Au (gold) (Im-3m), (1 1 1) surface, 7.5 Å film / DFT (PBEsol) / E_vac − E_F: 5.15 eV; vs expt.: Au (fcc, Fm-3m): work function 5.26 eV (single crystal, (111) face)
GeSb2Te4 (GST124), neutral Te-site vacancy (next to 6 Sb) in a sheet, 28-atom cell / DFT (r2SCAN) (remark: doubtful) / E_vac − E_F: 4.40 eV
(0 0 1)-oriented η-AuSn4 surface (Ccce), 6.4 Å film / DFT (PBE) / E_vac − E_F: 4.10 eV
HfPdBi intermetallic (I4mm), (1 1 0) surface, 9.6 Å film / DFT (PBE) / E_vac − E_F: 3.95 eV
(0 0 1)-oriented AuCd-type MoPt surface, 19.7 Å film / r2SCAN+rVV10 / E_vac − E_F: 5.27 eV
CrSi (P213), (001) surface, 4.5 Å film / DFT (r2SCAN) (remark: doubtful) / E_vac − E_F: 4.65 eV; vs expt.: CrSi (P213): work function 3.47 eV (298 K)
KFe2As2 (potassium iron arsenide) (I4/mmm), (1 0 1) surface, 7.1 Å film / DFT (PBE) / E_vac − E_F: 3.94 eV
MoSeTe (P63mc), freestanding sheet, 4 layers / rVV10 (remark: doubtful) / E_vac − E_F: 3.63 eV
ordered W0.5Mo0.5, (001)-oriented film, about 9 Å thick ({110} on the underlying cubic axes) / DFT (r2SCAN) / E_vac − E_F: 4.74 eV
WMo2 intermetallic (P-3m1), (11-20) surface, 6.7 Å film / DFT (PBE) / E_vac − E_F: 4.77 eV
TaWMoS6 (tantalum tungsten molybdenum sulfide) (Cm), freestanding sheet, 1 layer / PBE+D3(BJ) / E_vac − E_F: 5.73 eV
ZrC (zirconium carbide), (001)-oriented film, about 12 Å thick, with Ta for the outermost Zr / DFT (PBEsol) / E_vac − E_F: 3.91 eV
TlIn intermetallic (R-3m), (11-20) surface, 8.7 Å film / DFT (PBE) / E_vac − E_F: 3.64 eV
TiSSe (P3m1), freestanding sheet, 4 layers / DFT-LDA (remark: doubtful) / E_vac − E_F: 5.69 eV
(11-20)-oriented WC-type molybdenum mononitride surface (P-6m2), 7.1 Å film / DFT (r2SCAN) / E_vac − E_F: 4.34 eV; vs expt.: MoN (phase not stated): work function 5.33 eV (capacitor top electrode material)
ordered Mg0.5Zn0.5O, (010)-oriented film, about 11 Å thick ({10-10} on the underlying hexagonal axes), with Cu for the outermost Mg / PW91 / E_vac − E_F: 6.10 eV